Within harmonic transition-state theory on r2SCAN+rVV10//rev-vdW-DF2, the WSi2(112) surface reaction Si3H8* → SiH3SiH2SiH2* + H* (tetragonal structure, Si-terminated slab, 14.5 at./nm² of preadsorbed Si) (1.24 nm² cell) (remark: the same calculation in rev-vdW-DF2 missed its lab check on clean surfaces' barriers; the surface itself rearranges; an adsorbed state may be short-lived; the barrier may be far too high, as the path may not begin at the reactant's lowest pose; the search may have missed a lower arrangement of the layer) is found to have a log10 kb (s⁻¹ per site, unit coverages) at 300 °C of -4.6. the reaction Mo(PhEt)2* → Mo(PhEt)* + PhEt* on Mo(110) (PhEt: ethylbenzene) was studied in harmonic transition-state theory on r2SCAN+rVV10//rev-vdW-DF2 (remark: the same calculation in rev-vdW-DF2 missed its lab check on barriers; an adsorbate's ring lies on the surface, and has nearly left its metal; the path may rise further; only an estimate, as no saddle converged), where its log10 kb (s⁻¹ per site, unit coverages) at 300 °C equals -28.1. Within harmonic transition-state theory on RPBE//rev-vdW-DF2, the SiHCl2–Cl bond-breaking step SiHCl3* → SiHCl2* + Cl* on Si-terminated CoSi2(111) with 1.8 PF3 nm⁻² preadsorbed (1.12 nm² cell) is found to have a log10 kb (s⁻¹ per site, unit coverages) at 300 °C of -2.8 and a log10 of the reactive sticking coefficient at 300 °C, neglecting site blocking by the layer of -19.1. Within harmonic transition-state theory on optB88-vdW//rev-vdW-DF2, the reaction Rh(EtCp)(chd)* + O* → Rh(cyclo[C(CHCH3)CHCHCHCH])(chd)* + OH* on Rh(100) (chd: 1,3-cyclohexadiene) (remark: the same calculation in rev-vdW-DF2 missed its lab check on barriers; a bond is so stretched that an adsorbate may be little more than its pieces; an adsorbate's ring lies on the surface, and has nearly left its metal) is found to have a log10 kb (s⁻¹ per site, unit coverages) at 300 °C of -20.0. Within harmonic transition-state theory on optB88-vdW//rev-vdW-DF2, the surface step Mo(CO)4* → Mo(CO)3* + CO* on molybdenum/silicon-terminated tetragonal MoSi2(110) (remark: the same calculation in rev-vdW-DF2 missed its lab check on barriers) is found to have a log10 kb (s⁻¹ per site, unit coverages) at 300 °C of 9.8. Within harmonic transition-state theory on r2SCAN+rVV10//rev-vdW-DF2, the reaction Pt(CH3)3(Cp)* → Pt(cyclo[CCHCHCHCH])(CH3)3* + H* on Pt(111) (remark: the same calculation in rev-vdW-DF2 missed its lab check on barriers; an adsorbate's ring lies on the surface, and has nearly left its metal; a pose with a barely broken bond is lower; the barrier may be too low, as DFT didn't follow the whole path) is found to have a log10 kb (s⁻¹ per site, unit coverages) at 300 °C of -8.8. the dissociation of adsorbed SiBrN(CH3)2 into adsorbed SiN(CH3)2 and Br on Si/Ti-terminated C54 TiSi2(131) (a < b < c setting) was studied in harmonic transition-state theory on RPBE//rev-vdW-DF2 (remark: an earlier saddle may be higher), where its log10 kb (s⁻¹ per site, unit coverages) at 300 °C equals 1.3. Al(CH3CH(CH2)CH3)2(Me-amd)* → Al(CH3CH(CH2)CH3)(Me-amd)* + CH3CH(CH2)CH3* on the Al/Ru-terminated RuAl(110) surface (Me-amd: N,N'-dimethylacetamidinate) was studied in harmonic transition-state theory on RPBE//rev-vdW-DF2, where its log10 kb (s⁻¹ per site, unit coverages) at 300 °C equals -1.7 and its log10 γ at 300 °C, γ = reaction probability per gas-surface collision equals -16.8. O2 dissociation (O2* → 2 O*) on Ir(211) with 1.6 preadsorbed acac ligands per nm² (1.82 nm² cell, acac: acetylacetonate) was studied in harmonic transition-state theory on RPBE//rev-vdW-DF2 (remark: the layer has a lower arrangement that the search missed; the search may have missed a lower arrangement of the layer; no saddle was found on the path; may be too fast, as any rise to the separated fragments isn't counted), where its log10 kb (s⁻¹ per site, unit coverages) at 300 °C equals -7.8. Within harmonic transition-state theory on rev-vdW-DF2, the reaction Al(N(CH3)2)2(EtCp)* → Al(N(CH3)2)(EtCp)* + N(CH3)2* on Al-terminated Ni2Al3(10-11) (remark: this method missed its lab check on barriers; the barrier may be far too high, as the path may not begin at the reactant's lowest pose) is found to have a log10 kb (s⁻¹ per site, unit coverages) at 300 °C of 3.1 and a log10 γ at 300 °C, γ = reaction probability per gas-surface collision of 0.0. Al(C2H5)3I(ads) → Al(C2H5)2I(ads) + C2H5(ads) on mixed-terminated (Al/Sc) Al3Sc(111) was studied in harmonic transition-state theory on RPBE//rev-vdW-DF2 (remark: an adsorbate has partly split; the barrier may be far too high, as the top wasn't joined to the reactant; no saddle, as the path falls straight to the products), where its log10 kb (s⁻¹ per site, unit coverages) at 300 °C equals 3.4. the reaction Si3H8* → SiH3SiH2* + SiH3* on Si-terminated MnP-type RhSi(011) (axes b < a < c) precovered with 4.4 CH2CHCH2 per nm² (1.58 nm² cell) was studied in harmonic transition-state theory on r2SCAN+rVV10//rev-vdW-DF2 (remark: the same calculation in rev-vdW-DF2 missed its lab check on clean surfaces' barriers; the layer rearranges into a higher form than its reference, and a lower one may exist; no saddle, and the path may rise further), where its log10 kb (s⁻¹ per site, unit coverages) at 300 °C equals -20.9.